{"compound": "monoclinic YSc₅InN₇", "space_group": "Cm, #8", "system": "C on the N site (C_N) (site 3 of 7), substitution level 1/28", "method": "r²SCAN+D3(BJ)-ATM", "remark": "doubtful: it includes the strain energy of another functional's geometry", "substitutional energy [eV]": 4.02}